DFT results

At the DFT (PBEsol) level, a V_Ga^× center (site 2 of 6) in Ga6PSb5 (Pm) (24-atom supercell) shows a DOS within ~0.4 eV of EF of 0.340 states/eV per atom. At the DFT (r2SCAN) level, a Hf_Zr center in ZrAu2Al (Fm-3m) (substitution level 1/8) shows a DOS within ~0.4 eV of EF of 0.306 states/eV per atom. According to DFT (PBEsol), nickel disilicide (I4/mmm) (-0.75% biaxial strain in the (001) plane) has a DOS within ~0.4 eV of EF of 0.292 states/eV per atom. At the hybrid DFT (HSE06) level, an Au_Zr center (12-fold site) in Zr5Te4 (I4/m) (substitution level 1/15) shows a DOS within ~0.4 eV of EF of 0.428 states/eV per atom. At the r2SCAN+SOC level, a V_Ba^× center (14-fold site) in Ba3Cu3Si2 (R-3m) (32-atom supercell) shows a DOS within ~0.4 eV of EF of 0.335 states/eV per atom. According to revTPSS, a P_S center (site 2 of 3) in SnPtS3Te (P3m1) (substitution level 1/12) has a DOS within ~0.4 eV of EF of 0.321 states/eV per atom. According to rVV10, MnCo3Ni4Al8 (I4/mmm) has a DOS within ~0.4 eV of EF of 0.523 states/eV per atom, a spin polarisation in the vicinity of the Fermi level of 6.44 %, a G_VRH of 91.67 GPa, a polycrystalline Young's modulus (Hill) of 232.3 GPa, a frequency of the highest optical mode at Γ in the computed cell of 393.9 cm⁻¹ and a largest local magnetic moment (spin contribution) of 0.400 μB. At the DFT (r2SCAN) level, a Hf_Sc center in ScNi2Ge2 (I4/mmm) (substitution level 1/5) shows a DOS within ~0.4 eV of EF of 0.659 states/eV per atom.